DFT (PBEsol) predicts that a neutral missing Mo atom (v_Mo) in ordered W0.6Mo0.4N (P-6m2, No. 187) (40-atom cell, chemical potentials of the pure elements) has a defect formation energy of -0.38 eV.